Calculated properties

| Compound | Symmetry | Method | Remark | Heat of formation [eV atom⁻¹] |
|---|---|---|---|---|
| AgCu3Au3 | I4mm | BLYP | doubtful: it includes the strain energy of another functional's geometry | 0.1 |
| Mg2Ta2O7 | C2/m | WC | doubtful: it includes the strain energy of another functional's geometry | -2.8 |
| NbO₈Ti₂V | Cmm2, orthorhombic | optB88-vdW | doubtful: it includes the strain energy of another functional's geometry | -3.1 |
| Sc4PtNi2Ga | R-3m | SCAN+rVV10 | - | -0.8 |